Computed values

compound; symmetry; system; theory; remark; result
tetragonal VIr; -; Pt-for-vanadium substitution (Pt_V), substitution level 1/16; r²SCAN; -; "a-axis length 2.736 Å; unit-cell edge length c 3.666 Å; ⟨dNN⟩ (dopant site, 12-fold coordination) 2.693 Å; change in average atomic volume 0.559 %"
Ga₅N₂As₂Sb (112̄0); R3m, rhombohedral; film 5.6 angstroms in thickness; HSE06; doubtful: it includes the strain energy of another functional's geometry; E_surf 0.27 J m-2